Relaxed structures from a DFT study of Ir on B's site in Al7BN8 (Cm)

They can include metastable forms and reference structures, such as a clean host or a free molecule. Learned potentials proposed many of the starting structures, and made any amorphous part.

A periodic cell (Al42B5IrN48, atomic moments summing to 1.6 μB), relaxed in r2SCAN with forces of up to 0.12 eV/Å left:
96
Lattice="9.7657 0 0.0055 4.8829 -9.1373 0.0027 -0.0177 0 -10.5579" pbc="T T T"
Al 4.996 -6.076 -10.539
N 12.895 -6.093 -10.534
Al 9.878 -3.06 -10.537
N 8.011 -3.046 -10.536
N 3.118 0 -10.521
Al 5.003 0 -10.543
Al 7.353 -7.583 -9.722
N 10.408 -7.59 -9.679
Al 12.268 -7.593 -9.669
Al 2.47 -1.557 -9.727
N 5.525 -1.548 -9.681
Al 7.384 -1.545 -9.673
N 5.474 -7.63 -9.639
Al 2.48 -4.618 -9.64
N 10.362 -4.599 -9.62
N 5.479 -4.536 -9.623
Al 7.363 -4.523 -9.636
N 10.357 -1.507 -9.635
N 8.043 -7.317 -8.029
N 3.158 -1.824 -8.033
Al 4.903 -7.588 -7.865
Al 9.888 -7.522 -7.917
Al 4.93 -4.589 -7.851
Al 5.003 -1.613 -7.919
Al 9.785 -1.548 -7.861
N 12.741 -7.514 -7.799
N 3.022 -4.779 -7.789
Al 9.812 -4.55 -7.848
N 7.906 -4.359 -7.785
N 7.854 -1.625 -7.802
Ir 2.748 -0.003 -7.054
N 5.528 -9.136 -7.01
N 5.528 -6.095 -6.99
N 10.601 -6.066 -6.993
B 12.214 -6.089 -6.99
Al 7.364 -5.978 -6.979
Al 2.479 -3.16 -6.981
N 5.717 -3.07 -6.997
B 7.329 -3.045 -6.994
N 10.409 -3.043 -6.988
N 5.337 0.001 -6.997
Al 7.308 0 -6.975
N 12.752 -6.097 -5.39
N 7.87 -3.041 -5.392
Al 4.875 -6.092 -5.272
N 3.122 -3.047 -5.252
Al 5.005 -3.047 -5.251
Al 9.758 -3.045 -5.269
N 7.963 0 -5.253
Al 4.972 -9.136 -5.226
N 8.004 -6.091 -5.249
Al 9.887 -6.09 -5.249
Al 4.902 -0.001 -5.156
N 3.063 0 -4.945
Al 2.495 -4.553 -4.366
N 5.498 -4.596 -4.359
Al 7.378 -4.585 -4.363
N 10.381 -4.541 -4.356
N 5.474 -7.584 -4.339
N 10.407 -7.609 -4.334
Al 12.271 -7.632 -4.345
Al 7.354 -7.532 -4.266
Al 2.47 -1.605 -4.271
N 10.356 -1.552 -4.336
N 5.524 -1.528 -4.335
Al 7.388 -1.505 -4.348
Al 4.95 -7.623 -2.559
Al 9.842 -7.588 -2.563
Al 4.957 -4.563 -2.582
Al 9.838 -4.574 -2.58
Al 4.957 -1.549 -2.565
Al 9.834 -1.515 -2.556
N 12.806 -7.746 -2.504
N 7.924 -7.443 -2.46
N 7.925 -4.676 -2.534
N 3.043 -4.463 -2.536
N 3.04 -1.693 -2.466
N 7.924 -1.394 -2.508
N 5.705 -6.084 -1.733
B 7.351 -6.07 -1.708
N 10.433 -6.077 -1.712
Al 12.27 -6.092 -1.698
B 2.469 -3.075 -1.709
N 5.551 -3.059 -1.714
N 10.588 -3.053 -1.73
Al 7.387 -3.048 -1.701
N 0.676 0.001 -1.715
Al 2.517 -0.001 -1.707
N 5.703 0.001 -1.744
B 7.345 -0.001 -1.723
N 7.864 -6.045 -0.16
N 2.979 -3.096 -0.166
N 7.888 0 -0.135
Al 9.764 -6.085 -0.004
Al 4.88 -3.052 -0.007
Al 0.012 -0.001 -0.002

A periodic cell (Al42B5IrN48, charge +2), relaxed in r2SCAN with forces of up to 0.23 eV/Å left:
96
Lattice="9.7657 0 0.0055 4.8829 -9.1373 0.0027 -0.0177 0 -10.5579" pbc="T T T"
N 7.997 -9.134 -10.51
Al 9.885 -9.133 -10.545
Al 4.992 -6.072 -10.546
N 12.895 -6.087 -10.54
Al 9.874 -3.058 -10.541
N 8.012 -3.043 -10.541
Al 7.331 -7.585 -9.759
Al 2.449 -1.546 -9.76
N 10.39 -7.582 -9.672
Al 12.26 -7.585 -9.687
Al 2.477 -4.619 -9.651
Al 7.36 -4.515 -9.651
N 5.506 -1.547 -9.675
Al 7.376 -1.546 -9.689
N 5.472 -7.629 -9.632
N 10.365 -4.593 -9.624
N 5.482 -4.537 -9.628
N 10.355 -1.5 -9.631
Al 4.876 -7.568 -7.878
N 8.023 -7.478 -7.945
Al 9.953 -7.528 -7.904
Al 4.936 -4.589 -7.862
Al 9.819 -4.541 -7.858
N 3.139 -1.649 -7.945
Al 5.069 -1.601 -7.908
Al 9.759 -1.564 -7.877
N 12.729 -7.505 -7.804
N 3.029 -4.739 -7.8
N 7.911 -4.393 -7.799
N 7.842 -1.632 -7.804
N 5.557 -9.136 -7.005
Ir 7.614 -9.128 -7.024
N 10.248 -9.133 -6.989
Al 12.21 -9.135 -6.972
N 5.523 -6.1 -6.996
N 10.595 -6.051 -6.991
B 12.208 -6.074 -6.976
Al 7.345 -5.965 -6.962
Al 2.463 -3.163 -6.965
N 5.711 -3.078 -6.996
B 7.326 -3.053 -6.98
N 10.407 -3.029 -6.992
N 12.744 -6.085 -5.402
N 7.862 -3.044 -5.403
Al 4.868 -6.088 -5.272
N 8.001 -6.097 -5.255
N 3.119 -3.033 -5.257
Al 9.751 -3.044 -5.268
Al 4.947 -9.133 -5.203
Al 9.852 -9.132 -5.161
N 12.84 -9.134 -5.25
Al 9.885 -6.078 -5.243
Al 5.004 -3.051 -5.245
N 7.938 -9.134 -5.111
N 5.493 -4.598 -4.361
Al 7.372 -4.584 -4.357
Al 2.492 -4.546 -4.358
N 10.378 -4.533 -4.357
N 5.473 -7.586 -4.341
N 10.396 -7.603 -4.334
Al 12.267 -7.621 -4.344
Al 7.334 -7.502 -4.259
Al 2.452 -1.627 -4.261
N 5.513 -1.524 -4.336
Al 7.383 -1.508 -4.345
N 10.356 -1.544 -4.34
Al 4.941 -7.62 -2.553
Al 9.849 -7.586 -2.557
Al 4.956 -4.557 -2.582
Al 9.837 -4.571 -2.579
Al 4.964 -1.542 -2.559
Al 9.825 -1.51 -2.552
N 12.801 -7.74 -2.512
N 7.928 -7.468 -2.477
N 7.921 -4.689 -2.528
N 3.038 -4.442 -2.528
N 3.044 -1.662 -2.48
N 7.919 -1.392 -2.513
N 5.552 -9.134 -1.709
Al 7.388 -9.134 -1.698
N 10.585 -9.133 -1.74
B 12.221 -9.135 -1.724
N 5.71 -6.083 -1.737
B 7.34 -6.061 -1.717
N 10.433 -6.073 -1.714
Al 12.268 -6.086 -1.703
B 2.456 -3.073 -1.717
N 5.549 -3.054 -1.717
Al 7.384 -3.047 -1.704
N 10.593 -3.045 -1.732
N 12.757 -9.135 -0.131
N 7.871 -6.051 -0.143
N 2.987 -3.083 -0.144
Al 14.644 -9.133 0.003
Al 9.771 -6.074 -0.009
Al 4.888 -3.055 -0.013

A periodic cell (Al42B5IrN48, charge +4, atomic moments summing to 1.6 μB), relaxed in r2SCAN with forces of up to 0.30 eV/Å left:
96
Lattice="9.7657 0 0.0055 4.8829 -9.1373 0.0027 -0.0177 0 -10.5579" pbc="T T T"
N 8 -9.133 -10.515
Al 9.886 -9.135 -10.547
Al 4.993 -6.07 -10.546
N 12.896 -6.096 -10.538
Al 9.877 -3.066 -10.541
N 8.015 -3.041 -10.537
Al 7.334 -7.589 -9.777
Al 2.451 -1.545 -9.793
N 10.382 -7.585 -9.668
Al 12.257 -7.59 -9.692
Al 2.48 -4.624 -9.651
N 5.492 -1.552 -9.672
Al 7.37 -1.547 -9.694
N 5.476 -7.635 -9.633
N 10.369 -4.595 -9.623
N 5.488 -4.542 -9.626
Al 7.364 -4.513 -9.646
N 10.362 -1.499 -9.63
Al 4.864 -7.544 -7.899
N 8.007 -7.524 -7.91
Al 9.984 -7.534 -7.899
Al 4.939 -4.594 -7.865
Al 9.824 -4.547 -7.861
N 3.109 -1.615 -7.926
Al 5.11 -1.604 -7.901
Al 9.741 -1.595 -7.897
N 12.729 -7.509 -7.802
N 3.033 -4.748 -7.801
N 7.917 -4.395 -7.794
N 7.841 -1.633 -7.805
N 5.525 -6.108 -6.994
N 10.595 -6.05 -6.988
B 12.212 -6.078 -6.972
N 5.71 -3.086 -6.993
B 7.332 -3.063 -6.975
N 10.414 -3.026 -6.992
N 0.741 0 -7.008
Ir 2.709 -0.012 -7.024
N 5.37 -0.001 -6.992
Al 7.334 -0.001 -6.979
Al 7.342 -5.953 -6.945
Al 2.465 -3.197 -6.946
N 12.74 -6.092 -5.402
N 7.86 -3.047 -5.406
Al 4.865 -6.09 -5.271
N 8.007 -6.095 -5.25
N 3.127 -3.041 -5.253
Al 9.752 -3.046 -5.266
N 7.961 -0.002 -5.257
N 7.931 -9.128 -5.155
Al 9.889 -6.076 -5.241
Al 5.01 -3.062 -5.242
Al 0.055 -0.005 -5.179
Al 5 -0.001 -5.168
Al 2.492 -4.554 -4.354
N 5.497 -4.607 -4.358
Al 7.375 -4.583 -4.352
N 10.376 -4.531 -4.355
N 5.477 -7.593 -4.346
N 10.39 -7.609 -4.334
Al 12.268 -7.624 -4.346
N 5.509 -1.529 -4.335
Al 7.385 -1.515 -4.346
N 10.367 -1.546 -4.34
Al 7.335 -7.479 -4.247
Al 2.459 -1.655 -4.248
Al 4.946 -7.62 -2.55
Al 9.852 -7.593 -2.553
Al 4.957 -4.56 -2.583
Al 9.846 -4.572 -2.577
Al 4.974 -1.544 -2.554
N 12.798 -7.746 -2.514
N 7.929 -7.475 -2.477
N 7.922 -4.7 -2.52
N 3.038 -4.443 -2.527
N 3.049 -1.666 -2.474
Al 9.83 -1.516 -2.548
N 7.919 -1.397 -2.517
Al 7.392 -9.135 -1.702
B 12.227 -9.136 -1.722
N 5.715 -6.088 -1.736
N 10.433 -6.08 -1.714
Al 12.272 -6.082 -1.7
B 7.345 -6.049 -1.71
B 2.462 -3.079 -1.714
N 5.553 -3.062 -1.716
Al 7.391 -3.049 -1.7
N 10.597 -3.047 -1.73
N 0.666 -0.001 -1.713
N 5.708 0 -1.743
N 7.871 -6.05 -0.141
N 2.99 -3.09 -0.145
N 7.87 -0.001 -0.139
Al 14.641 -9.136 0.002
Al 9.774 -6.073 -0.008
Al 4.89 -3.067 -0.012

A periodic cell (Al42B5IrN48, charge -2), relaxed in r2SCAN with forces of up to 0.24 eV/Å left:
96
Lattice="9.7657 0 0.0055 4.8829 -9.1373 0.0027 -0.0177 0 -10.5579" pbc="T T T"
Al 0.008 0 -10.556
Al 5.003 -6.076 -10.526
Al 9.723 -6.102 -10.546
N 12.892 -6.084 -10.517
N 8.009 -3.054 -10.52
Al 9.885 -3.062 -10.523
Al 4.841 -3.037 -10.548
Al 5.006 0.001 -10.549
N 10.422 -7.596 -9.675
Al 12.277 -7.592 -9.654
N 5.536 -1.542 -9.677
Al 7.391 -1.548 -9.655
Al 7.374 -7.672 -9.631
N 5.471 -7.627 -9.641
Al 2.48 -4.594 -9.615
N 10.354 -4.61 -9.609
N 5.472 -4.529 -9.613
Al 7.363 -4.545 -9.613
Al 2.49 -1.47 -9.639
N 10.354 -1.511 -9.638
N 3.2 -2.019 -8.051
N 8.093 -7.111 -8.05
Al 4.92 -7.598 -7.859
Al 9.866 -7.516 -7.909
Al 4.977 -1.62 -7.913
Al 9.805 -1.539 -7.855
N 12.747 -7.515 -7.79
N 3.015 -4.819 -7.763
Al 4.914 -4.573 -7.838
Al 9.795 -4.566 -7.834
N 7.895 -4.32 -7.761
N 7.865 -1.625 -7.792
Ir 7.687 -9.135 -7.342
N 5.529 -9.135 -7.046
N 5.518 -6.082 -6.981
N 10.614 -6.072 -6.979
B 12.219 -6.106 -6.99
N 5.728 -3.062 -6.983
N 10.401 -3.057 -6.977
B 7.333 -3.033 -6.995
N 5.353 0 -7.014
Al 7.314 -0.002 -6.975
Al 7.354 -5.944 -6.943
Al 2.471 -3.195 -6.947
N 12.76 -6.105 -5.366
N 7.876 -3.034 -5.369
Al 4.875 -6.091 -5.264
Al 9.757 -3.046 -5.26
Al 0.143 0.001 -5.264
N 7.987 -0.001 -5.252
N 8.009 -6.061 -5.22
Al 9.89 -6.095 -5.244
N 3.125 -3.076 -5.223
Al 5.006 -3.043 -5.247
Al 4.832 -0.001 -5.178
N 3.096 0 -4.719
N 5.475 -7.578 -4.339
N 10.419 -7.612 -4.343
Al 12.277 -7.643 -4.345
Al 7.363 -7.532 -4.27
Al 2.497 -4.57 -4.341
N 5.5 -4.591 -4.345
Al 7.379 -4.568 -4.338
N 10.384 -4.545 -4.342
Al 2.48 -1.606 -4.273
N 10.359 -1.558 -4.336
N 5.537 -1.525 -4.345
Al 7.395 -1.497 -4.347
Al 4.955 -7.62 -2.562
Al 9.823 -7.592 -2.579
Al 4.952 -4.563 -2.568
Al 9.834 -4.574 -2.566
Al 4.94 -1.546 -2.582
Al 9.839 -1.517 -2.559
N 12.808 -7.75 -2.496
N 7.91 -7.387 -2.451
N 7.927 -4.649 -2.518
N 3.045 -4.491 -2.521
N 3.025 -1.752 -2.454
N 7.927 -1.39 -2.498
Al 2.525 0 -1.772
N 5.706 0 -1.752
N 5.692 -6.079 -1.724
B 7.355 -6.087 -1.675
N 10.427 -6.085 -1.703
Al 12.267 -6.101 -1.681
B 2.472 -3.053 -1.679
N 5.543 -3.051 -1.705
N 10.576 -3.056 -1.721
Al 7.383 -3.039 -1.684
N 0.678 0.001 -1.725
B 7.347 -0.002 -1.723
N 2.963 -3.076 -0.151
N 7.846 -6.064 -0.148
N 3.164 -0.001 -0.055
N 7.896 -0.002 -0.132

A periodic cell (Al42B5IrN48, charge -2, atomic moments summing to 1.7 μB), relaxed in r2SCAN with forces of up to 0.18 eV/Å left:
96
Lattice="9.7657 0 0.0055 4.8829 -9.1373 0.0027 -0.0177 0 -10.5579" pbc="T T T"
Al 4.998 -6.069 -10.535
Al 9.725 -6.112 -10.534
N 12.891 -6.073 -10.526
N 8.008 -3.065 -10.529
Al 9.88 -3.069 -10.531
Al 4.841 -3.026 -10.537
Al 5.013 0 -10.547
N 5.45 -7.619 -9.651
N 10.427 -7.602 -9.67
Al 12.277 -7.582 -9.659
Al 7.393 -1.556 -9.662
N 5.543 -1.535 -9.674
Al 7.351 -7.678 -9.628
Al 2.479 -4.592 -9.627
N 10.356 -4.61 -9.614
N 5.474 -4.528 -9.617
Al 7.361 -4.547 -9.624
Al 2.468 -1.463 -9.634
N 10.333 -1.518 -9.649
N 8.129 -7.236 -8.025
N 3.246 -1.905 -8.032
Al 4.885 -7.585 -7.871
Al 9.924 -7.571 -7.878
Al 5.041 -1.566 -7.882
Al 9.768 -1.553 -7.869
N 12.74 -7.476 -7.801
N 3.027 -4.781 -7.776
Al 4.933 -4.574 -7.841
Al 9.816 -4.564 -7.838
N 7.91 -4.358 -7.773
N 7.857 -1.664 -7.805
Ir 2.508 -0.004 -7.377
N 5.539 -6.092 -6.992
N 10.615 -6.062 -6.98
B 12.219 -6.094 -6.999
Al 7.381 -5.986 -6.967
Al 2.498 -3.153 -6.971
N 5.732 -3.074 -6.983
B 7.335 -3.046 -7.002
N 10.422 -3.045 -6.989
N 0.38 0.001 -7.004
N 5.517 0 -6.971
Al 7.408 -0.002 -6.954
N 12.767 -6.097 -5.373
N 7.885 -3.041 -5.376
Al 4.887 -6.1 -5.269
Al 9.77 -3.037 -5.266
N 8.01 -6.079 -5.233
Al 9.892 -6.09 -5.245
N 3.128 -3.058 -5.237
Al 5.011 -3.047 -5.247
Al 0.081 0.001 -5.213
Al 4.888 0.001 -5.195
N 7.967 0 -5.192
N 3.118 0 -4.825
Al 2.502 -4.557 -4.353
N 5.486 -7.582 -4.33
Al 7.377 -7.553 -4.275
N 10.414 -7.597 -4.327
Al 12.266 -7.63 -4.334
N 5.504 -4.597 -4.349
Al 7.385 -4.581 -4.349
N 10.387 -4.54 -4.347
Al 2.494 -1.583 -4.279
N 10.37 -1.554 -4.328
N 5.532 -1.539 -4.33
Al 7.384 -1.508 -4.337
Al 4.957 -7.616 -2.556
Al 9.825 -7.59 -2.57
Al 4.955 -4.561 -2.572
Al 9.837 -4.576 -2.57
Al 4.942 -1.548 -2.573
Al 9.842 -1.521 -2.553
N 12.81 -7.742 -2.49
N 7.911 -7.408 -2.452
N 7.929 -4.66 -2.523
N 3.047 -4.479 -2.526
N 3.028 -1.731 -2.457
N 7.93 -1.398 -2.492
N 5.71 0.001 -1.752
N 5.698 -6.078 -1.726
B 7.354 -6.094 -1.678
N 10.424 -6.083 -1.696
Al 12.264 -6.092 -1.685
N 5.541 -3.053 -1.699
N 10.582 -3.058 -1.723
B 2.471 -3.046 -1.682
Al 7.381 -3.046 -1.687
N 0.677 0.001 -1.721
Al 2.523 -0.001 -1.743
B 7.349 -0.002 -1.719
N 7.844 -6.074 -0.14
N 2.961 -3.066 -0.145
N 7.891 -0.001 -0.13
Al 0.013 0 0
N 3.168 -0.001 -0.034

A periodic cell (Al42B5IrN48, charge -4), relaxed in r2SCAN with forces of up to 0.27 eV/Å left:
96
Lattice="9.7657 0 0.0055 4.8829 -9.1373 0.0027 -0.0177 0 -10.5579" pbc="T T T"
Al 4.971 -6.065 -10.539
N 12.865 -6.089 -10.536
Al 9.855 -3.073 -10.536
N 7.983 -3.049 -10.539
N 5.481 -7.616 -9.675
Al 7.374 -7.601 -9.726
N 10.403 -7.606 -9.702
Al 12.251 -7.593 -9.657
Al 2.493 -1.537 -9.727
N 5.519 -1.532 -9.704
Al 7.367 -1.546 -9.659
N 10.366 -1.522 -9.672
Al 2.466 -4.607 -9.619
N 10.343 -4.613 -9.629
N 5.461 -4.525 -9.631
Al 7.349 -4.532 -9.616
N 8.076 -7.319 -8.09
N 3.192 -1.816 -8.089
Al 4.912 -7.578 -7.888
Al 9.854 -7.61 -7.892
Al 9.795 -1.56 -7.885
Al 4.972 -1.527 -7.893
N 12.769 -7.455 -7.83
N 3.008 -4.756 -7.784
Al 4.916 -4.557 -7.849
Al 9.799 -4.581 -7.846
N 7.891 -4.382 -7.78
N 7.887 -1.683 -7.834
N 0.431 0.001 -7.105
N 5.527 -6.075 -7.005
Al 7.382 -6.086 -6.985
N 10.596 -6.084 -7.016
B 12.211 -6.089 -7.021
Al 2.499 -3.053 -6.988
N 5.713 -3.054 -7.019
B 7.328 -3.052 -7.024
N 10.41 -3.062 -7.002
N 5.606 0.001 -7.043
Al 7.464 -0.001 -6.983
Ir 2.574 0 -6.255
N 12.757 -6.098 -5.41
N 7.874 -3.04 -5.414
Al 4.868 -6.08 -5.286
Al 9.89 -6.104 -5.272
Al 9.751 -3.057 -5.283
Al 5.007 -3.033 -5.276
Al 0.22 0 -5.269
Al 4.852 0 -5.256
N 8.019 -6.033 -5.241
N 3.138 -3.105 -5.245
N 8.036 0 -5.226
N 10.454 -7.593 -4.379
Al 12.297 -7.647 -4.37
Al 2.488 -4.577 -4.376
N 5.497 -4.581 -4.367
Al 7.371 -4.561 -4.373
N 10.38 -4.555 -4.365
N 5.572 -1.544 -4.382
Al 7.414 -1.49 -4.373
N 5.403 -7.529 -4.301
Al 7.315 -7.546 -4.347
Al 2.433 -1.593 -4.35
N 10.288 -1.608 -4.298
N 3.306 0 -4.164
Al 9.752 -7.607 -2.661
Al 4.869 -1.531 -2.664
Al 4.93 -4.552 -2.596
Al 9.812 -4.584 -2.594
N 12.788 -7.762 -2.489
Al 4.936 -7.606 -2.549
N 7.907 -4.606 -2.544
N 3.026 -4.531 -2.546
Al 9.82 -1.533 -2.546
N 7.907 -1.376 -2.492
N 7.856 -7.301 -2.443
N 2.972 -1.839 -2.447
Al 2.528 -0.001 -1.89
N 5.664 0 -1.788
B 7.321 -0.002 -1.751
B 7.329 -6.052 -1.693
N 10.392 -6.105 -1.733
Al 12.229 -6.124 -1.705
N 5.664 -6.047 -1.718
B 2.447 -3.089 -1.697
N 10.548 -3.089 -1.714
N 5.51 -3.031 -1.735
Al 7.348 -3.015 -1.707
N 0.67 0 -1.741
N 7.841 -6.019 -0.162
N 2.959 -3.119 -0.164
N 3.116 -0.001 -0.067
N 7.891 -0.001 -0.125
Al 9.738 -6.109 -0.007
Al 4.855 -3.029 -0.01
Al 0.029 -0.001 -0.013
Al 4.997 0 -0.028

A periodic cell (Al42B5IrN48, charge -3, atomic moments summing to 0.8 μB), relaxed in r2SCAN with forces of up to 0.33 eV/Å left:
96
Lattice="9.7657 0 0.0055 4.8829 -9.1373 0.0027 -0.0177 0 -10.5579" pbc="T T T"
Al -0.001 0 -10.555
Al 4.996 -6.069 -10.526
Al 9.713 -6.119 -10.524
N 12.886 -6.07 -10.516
N 8.003 -3.067 -10.519
Al 9.879 -3.069 -10.523
Al 4.83 -3.019 -10.526
Al 5.012 0.001 -10.544
N 5.453 -7.619 -9.653
N 10.427 -7.606 -9.664
N 5.544 -1.53 -9.667
N 10.335 -1.517 -9.651
Al 7.364 -7.713 -9.613
Al 12.277 -7.582 -9.642
Al 2.473 -4.579 -9.611
Al 7.355 -4.558 -9.61
N 10.346 -4.613 -9.607
N 5.463 -4.524 -9.611
Al 7.394 -1.556 -9.644
Al 2.48 -1.428 -9.62
N 8.126 -7.099 -8.066
N 3.244 -2.05 -8.079
Al 4.926 -7.592 -7.855
Al 9.872 -7.596 -7.874
Al 4.987 -1.541 -7.878
Al 9.812 -1.543 -7.852
N 12.762 -7.482 -7.796
N 3.012 -4.814 -7.762
Al 9.794 -4.587 -7.829
Al 4.911 -4.55 -7.832
N 7.892 -4.326 -7.761
N 7.881 -1.658 -7.799
Ir 2.661 -0.01 -7.524
N 5.302 -9.134 -7.002
N 5.524 -6.068 -6.982
N 10.614 -6.087 -6.98
B 12.218 -6.118 -7.009
Al 7.36 -5.959 -6.957
Al 2.477 -3.18 -6.96
N 10.407 -3.069 -6.979
N 5.731 -3.047 -6.982
B 7.333 -3.022 -7.012
N 5.557 0 -6.955
Al 7.44 -0.003 -6.952
N 12.765 -6.109 -5.358
N 7.882 -3.03 -5.36
Al 4.88 -6.095 -5.265
Al 5.012 -3.04 -5.251
Al 9.762 -3.042 -5.262
Al 4.991 -9.136 -5.228
N 8.012 -6.062 -5.229
Al 9.894 -6.097 -5.249
N 3.13 -3.075 -5.232
Al 4.883 0 -5.205
N 7.986 0 -5.182
N 3.122 0 -4.813
N 5.488 -7.577 -4.331
N 10.417 -7.601 -4.324
Al 12.269 -7.637 -4.327
Al 7.377 -7.549 -4.301
Al 2.502 -4.568 -4.348
N 5.503 -4.59 -4.344
Al 7.383 -4.57 -4.344
N 10.387 -4.547 -4.341
Al 2.494 -1.587 -4.305
N 10.371 -1.559 -4.33
N 5.534 -1.535 -4.326
Al 7.386 -1.502 -4.33
Al 4.956 -7.614 -2.559
Al 9.815 -7.593 -2.572
Al 4.947 -4.558 -2.568
Al 9.829 -4.579 -2.566
Al 4.932 -1.544 -2.575
Al 9.841 -1.523 -2.557
N 12.809 -7.742 -2.481
N 7.902 -7.395 -2.471
N 7.922 -4.651 -2.52
N 3.04 -4.488 -2.524
N 3.018 -1.744 -2.476
N 7.929 -1.397 -2.483
Al 2.518 -0.001 -1.785
N 5.71 0.001 -1.751
N 5.69 -6.074 -1.725
B 7.35 -6.094 -1.677
N 10.417 -6.087 -1.692
Al 12.259 -6.095 -1.674
N 10.573 -3.061 -1.722
B 2.467 -3.046 -1.681
N 5.534 -3.049 -1.694
Al 7.375 -3.043 -1.676
N 0.672 0.001 -1.728
B 7.346 -0.002 -1.709
N 7.836 -6.077 -0.152
N 2.953 -3.064 -0.158
N 3.179 -0.001 -0.098
N 7.894 -0.001 -0.125

A periodic cell (Al42B5IrN48, charge -1, atomic moments summing to 0.8 μB), relaxed in r2SCAN with forces of up to 0.16 eV/Å left:
96
Lattice="9.7657 0 0.0055 4.8829 -9.1373 0.0027 -0.0177 0 -10.5579" pbc="T T T"
Al 4.884 -9.134 -10.547
Al 9.888 -9.136 -10.534
Al 5.001 -6.081 -10.524
Al 9.741 -6.092 -10.546
N 12.896 -6.089 -10.521
Al 9.881 -3.063 -10.531
N 8.013 -3.05 -10.526
N 3.125 0 -10.534
Al 7.367 -7.603 -9.666
N 10.412 -7.593 -9.665
Al 2.469 -1.553 -9.727
N 5.541 -1.545 -9.687
Al 7.394 -1.545 -9.663
N 5.479 -7.631 -9.626
Al 12.272 -7.591 -9.65
Al 2.484 -4.603 -9.624
N 10.362 -4.602 -9.612
N 5.474 -4.533 -9.613
Al 7.362 -4.527 -9.617
N 10.353 -1.511 -9.636
N 3.193 -1.966 -8.109
N 8.057 -7.243 -8.013
Al 9.858 -7.535 -7.9
Al 5 -1.634 -7.928
Al 9.795 -1.548 -7.851
Al 4.928 -7.609 -7.843
N 12.754 -7.523 -7.786
N 3.019 -4.806 -7.772
Al 4.922 -4.589 -7.838
Al 9.809 -4.565 -7.836
N 7.902 -4.346 -7.769
N 7.86 -1.629 -7.796
Ir 2.808 -0.122 -7.125
N 5.526 -6.092 -6.977
N 10.608 -6.081 -6.982
B 12.218 -6.106 -6.983
Al 7.365 -5.974 -6.958
Al 2.478 -3.174 -6.977
N 5.725 -3.072 -6.986
N 10.407 -3.055 -6.981
B 7.334 -3.043 -6.99
N 0.657 -0.021 -7.015
N 5.346 -0.021 -7
Al 7.313 -0.008 -6.968
N 12.755 -6.095 -5.376
N 7.871 -3.029 -5.38
Al 4.874 -6.087 -5.264
Al 9.759 -3.039 -5.263
Al 4.997 -9.131 -5.239
Al 9.75 -9.125 -5.159
N 12.855 -9.134 -5.241
N 8.008 -6.062 -5.227
Al 9.888 -6.087 -5.242
N 3.123 -3.048 -5.244
Al 5.003 -3.04 -5.247
N 7.944 -9.089 -4.878
N 5.5 -4.587 -4.35
Al 2.496 -4.549 -4.358
N 5.468 -7.573 -4.328
N 10.414 -7.604 -4.328
Al 12.276 -7.631 -4.342
Al 7.353 -7.509 -4.259
Al 7.379 -4.567 -4.347
N 10.383 -4.537 -4.348
Al 2.478 -1.574 -4.293
N 5.521 -1.517 -4.336
Al 7.387 -1.495 -4.343
N 10.359 -1.548 -4.334
Al 4.948 -7.617 -2.551
Al 9.837 -7.582 -2.562
Al 4.955 -4.561 -2.575
Al 9.837 -4.57 -2.573
Al 4.952 -1.545 -2.567
Al 9.841 -1.512 -2.556
N 12.804 -7.745 -2.495
N 7.927 -4.659 -2.521
N 3.045 -4.472 -2.536
N 3.036 -1.697 -2.468
N 7.927 -1.386 -2.499
N 7.919 -7.418 -2.445
N 5.557 -9.132 -1.71
Al 7.399 -9.128 -1.709
N 10.584 -9.132 -1.739
B 12.229 -9.134 -1.713
N 5.701 -6.078 -1.722
B 7.354 -6.078 -1.686
N 10.433 -6.073 -1.701
Al 12.271 -6.09 -1.686
B 2.472 -3.06 -1.713
N 5.55 -3.054 -1.71
N 10.585 -3.051 -1.728
Al 7.388 -3.039 -1.689
N 2.977 -3.094 -0.184
N 12.777 -9.134 -0.125
N 7.859 -6.048 -0.145
Al 4.875 -3.045 0.001
